When the (100) facet of tetragonal In4AlN5 (space group I-4m2) (d_slab = 5.1 Å) is calculated with TASK (remark: doubtful: the cells may differ in a second way, such as a distortion that only some of them made, so their differences needn't come from the stated change), the IP is 4.88 eV.
We ran HISS on the (11-20) surface of SnGe4Se4Te (space group R3m) (4.0 Å film) and found that its IP is 5.44 eV.
When a 2D slab of trigonal Hf2TiSe6 (space group P-31m) (1L nanosheet) is calculated with MS1, the IP is 5.54 eV.
When the (100) surface of RaSr2F6 (space group I4/mmm) (6.3 Å film) is calculated with DFT (PBEsol), the IP is 6.16 eV.
When the (110) surface of Fr4HfTe4 (space group I-42m) (10.9 Å film) is calculated with hybrid DFT (HSE06), the IP is 4.32 eV.
We ran PBEsol+D3 on the (11-20) facet of trigonal Ga2Al2NP3 (space group P3m1) (d_slab = 7.3 Å) and found that its IP is 5.37 eV.
We ran r²SCAN+SOC on the (010) surface of Ca3Zn2As4 (space group C2/m) (8.2 Å film) and found that its IP is 3.65 eV.
We ran r²SCAN+D3(BJ)+SOC on the (100) surface of Sr5N2S2 (space group C2/m) (11.3 Å film) and found that its IP is 3.19 eV.